Simulation summary

## rutile SnO2 (space group P42/mnm), -2% biaxial strain in the (110) plane
HSEsol results
computed band gap: 3.2 eV
observed: unstrained SnO2 (P42/mnm): band gap 3.47 eV (298 K)